Simulation summary

Formula & Method & ΔE$_{ST}$ (triplet minus singlet) [kJ mol⁻¹] \\
\hline
gaseous Rh(OH)2Cl & ωB97M-V//ωB97X-D3(BJ) & 25.7 \\